Computed values

[HSE06] a-O0.6667Zr0.1667Si0.1667, Y-for-Zr substitution (remark: this method failed its lab check; a learned potential made the glass): standard deviation over sites of the transition level above valence band (0/-1) = 0.33 eV